DFT results

With MACE-MPA-0 (machine-learned potential), we obtain for the (100) surface of uranium arsenide UAs2 [#129] (5.9-Å-thick slab) a surface energy of 1.45 J m-2.
With optPBE-vdW, we obtain for the (010) surface of strontium copper hafnium selenide Sr2Cu2HfSe5 [#12] (4.0-Å-thick slab) (remark: doubtful: it includes the strain energy of another functional's geometry) a surface energy of 0.48 J m-2.
Calculations on the (110) surface of beryllium zinc sulfide BeZnS2 [#122] (7.2-Å-thick slab) with r2SCAN+D3(BJ) (remark: doubtful: it includes the strain energy of another functional's geometry) yield a surface energy of 0.77 J m-2.
With SOGGA, we obtain for the (10-10) surface of La3CoGa3Ge2 [P-62m] (18.6 Å film) (remark: doubtful: it includes the strain energy of another functional's geometry) a surface energy of 1.04 J m-2.
Calculations on the (11-20) surface of Ba-Pt compound BaPt3 [#166] (4.5-Å-thick slab) with r2SCAN+SOC (remark: doubtful: it includes the strain energy of another functional's geometry) yield a surface energy of 1.38 J m-2.
Calculations on the (010) surface of Th2Al2C3 [Pnnm] (17.3 Å film) with r2SCAN+SOC yield a surface energy of 2.15 J m-2.
Calculations on the (010) surface of Au-Zn-Al compound Au2ZnAl2 [#59] (4.3-Å-thick slab) with HISS+SOC (remark: doubtful: it includes the strain energy of another functional's geometry) yield a surface energy of 1.00 J m-2.
With LDA, we obtain for the (001) surface of Ag-Sn compound Ag8Sn [#139] (6.1-Å-thick slab) (remark: doubtful: it includes the strain energy of another functional's geometry) a surface energy of 1.17 J m-2.
With optB88-vdW, we obtain for the (010) surface of calcium silver copper nitride Ca4AgCuN2 [#38] (5.3-Å-thick slab) (remark: doubtful: it includes the strain energy of another functional's geometry) a surface energy of 1.27 J m-2.
With SevenNet-l3i5 (machine-learned potential), we obtain for the (001) surface of ScPtAl [Pnma] (11.3 Å film) a surface energy of 1.24 J m-2.
Calculations on MnP-type AsFe (001) (8.9-Å-thick slab) with HSE06 (remark: not the ground state; doubtful: it includes the strain energy of another functional's geometry) yield a surface energy of 0.46 J m-2.
Calculations on the (110) surface of Sr2CaMg3 [P4/mmm] (11.5 Å film) with LDA (remark: doubtful: it includes the strain energy of another functional's geometry) yield a surface energy of 0.57 J m-2.
Calculations on CdGeS4Tl2 (100) [#121] (3.8-Å-thick slab) with HSE06 yield a surface energy of 0.20 J m-2.
With r2SCAN, we obtain for the (10-10) surface of Cu-Pd-Au-Sn compound CuPd6AuSn4 [#164] (3.9-Å-thick slab) a surface energy of 1.03 J m-2.
Calculations on the (010) surface of Al-Cu compound AlCu [#11] (8.0-Å-thick slab) with PET-OMAD-S (machine-learned potential) yield a surface energy of 1.37 J m-2.
Calculations on the (0001) surface of CdO [P63/m] (7.4 Å film) with r2SCAN yield a surface energy of 0.72 J m-2. When CdO (Fm-3m) is measured, the mean surface energy is 0.5 J/m² (rough surface enthalpy from heat of dissolution of powder, heat of solution calorimetry).
With AM05, we obtain for LaPd2RhSn3Y2 (010) [#38] (6.5-Å-thick slab) (remark: doubtful: it includes the strain energy of another functional's geometry) a surface energy of 1.41 J m-2.
Calculations on the (100) surface of zirconium tantalum tungsten carbide Zr2Ta2WC5 [#12] (9.2-Å-thick slab) with PET-MAD-S 1.6 (machine-learned potential) yield a surface energy of 3.52 J m-2.
With HISS, we obtain for the (101) surface of tantalum tungsten silicide Ta2WSi2 [#127] (12.4-Å-thick slab) (remark: doubtful: it includes the strain energy of another functional's geometry) a surface energy of 2.73 J m-2.
With r2SCAN, we obtain for the (110) surface of MgLaAgIn [F-43m] (12.9 Å film) a surface energy of 0.84 J m-2.
Calculations on the (110) surface of W-Ir-Pt compound W2IrPt [#123] (9.6-Å-thick slab) with r2SCAN+rVV10+SOC yield a surface energy of 3.74 J m-2.
Calculations on the (100) surface of Rb2K2OBr2 [I4/mmm] (10.3 Å film) with r2SCAN+D4 yield a surface energy of 0.25 J m-2.
With LDA, we obtain for MnP-type PW (010) (9.7-Å-thick slab) (remark: doubtful: it includes the strain energy of another functional's geometry) a surface energy of 2.42 J m-2.
Calculations on BiCsSTe (11-20) [#160] (13.0-Å-thick slab) with HSE06 yield a surface energy of 0.15 J m-2.